Crystal; Space group; Case; Functional; Remark; Result
4H-CSi; P6_3mc; Cr_Si, 4H polytype, charge -1, spin 3/2, on the quasi-cubic site of Si, about Cs symmetry, nucleus: Si with 4 C at 1.85 to 1.91 Å, 3.12 Å from the atom with the most spin, mean of 2 alike; DD-PBE0 on HSE06 geometries; -; net spin on the atom (in its Voronoi cell) 0.015 electrons
beta-N4Si3; -; Ge_N, charge 0, spin 1/2, on the N site with 3 Si at a mean 1.73 Å, about C3h symmetry, nucleus: Si with 3 N at 1.71 to 1.73 Å and 1 Ge at 2.14 Å, 2.14 Å from the atom with the most spin, mean of 3 alike; PBEsol on HSE06 geometries; this charge is never the stable one; net spin on the atom (in its Voronoi cell) 0.034 electrons
monoclinic HfO2; P2_1/c; V_O, charge -2, spin 1, on the O site with 4 Hf at a mean 2.20 Å, about C1 symmetry, nucleus: Hf with 7 O at 2.06 to 2.24 Å, 3.42 Å from the atom with the most spin; DD-PBE0 on HSE06 geometries; the ground state is unsure; net spin on the atom (in its Voronoi cell) 0.022 electrons
alpha-quartz SiO2; P3221; F on O's site next to a vacancy of O, charge 0, spin 1/2, about C1 symmetry, nucleus: F with 1 Si at 1.59 Å, part of the defect, 2.83 Å from the atom with the most spin; r2SCAN on HSE06 geometries; -; net spin on the atom (in its Voronoi cell) 0.013 electrons
diamond cubic Si; Fd-3m; Sb_Si–Zn_Si center, charge 0, spin 1/2, about Cs symmetry, nucleus: Si with 4 Si at 2.35 to 2.36 Å, 3.79 Å from the atom with the most spin, mean of 2 alike, the lower in isotropic coupling's size of 2 such; r2SCAN on HSE06 geometries; probably depends on the cell's size; net spin on the atom (in its Voronoi cell) 0.015 electrons
sapphire (Al2O3); -; Fe_i, charge +3, spin 1/2, about Ci symmetry, nucleus: Fe with 6 O at 1.88 to 1.89 Å and 2 Al at 2.27 Å, part of the defect and with the most spin; PBEsol on HSE06 geometries; -; net spin on the atom (in its Voronoi cell) 0.891 electrons
sinoite (N2OSi2); -; C_N–V_O center, charge 0, spin 1/2, about C1 symmetry, nucleus: Si with 3 N at 1.74 to 1.76 Å, 3.9 Å from the atom with the most spin; r2SCAN on HSE06 geometries; -; net spin on the atom (in its Voronoi cell) 0.023 electrons
HfZrO4; Pc; Ti on Hf's site, polar orthorhombic phase, Hf and Zr in alternate (001) planes, charge +1, spin 1/2, about C1 symmetry, nucleus: Zr with 7 O at 2.03 to 2.29 Å, 2.29 Å from the atom with the most spin; DD-PBE0 on HSE06 geometries; a lower, rearranged state exists; net spin on the atom (in its Voronoi cell) -0.004 electrons
wurtzite GaN; -; Ga_N, charge +3, spin 1/2, about Cs symmetry, nucleus: Ga with 2 N at 2.13 Å and 3 Ga at 2.38 to 2.39 Å, part of the defect and with the most spin; DFT-HSE06; this charge is never the stable one; "net spin on the atom (in its Voronoi cell) 0.328 electrons; net s spin on the atom (in its PAW sphere) 0.027 electrons; net p spin on the atom (in its PAW sphere) 0.210 electrons; net d spin on the atom (in its PAW sphere) 0.004 electrons"
rutile O2Sn; P4_2/mnm; Mg_Sn, charge -1, spin 1/2, about Cs symmetry, nucleus: Sn with 6 O at 1.99 to 2.17 Å, 2.17 Å from the atom with the most spin; r2SCAN on HSE06 geometries; -; net spin on the atom (in its Voronoi cell) -0.007 electrons
zinc-blende SiGe; F-43m; B on Ge's site next to interstitial H, an ordered alloy, charge -1, spin 1/2, about C3v symmetry, nucleus: Si with 4 Ge at 2.40 Å, 8.09 Å from the atom with the most spin, mean of 3 alike; DD-PBE0 on HSE06 geometries; "this charge is never the stable one; probably depends on the cell's size"; net spin on the atom (in its Voronoi cell) 0.011 electrons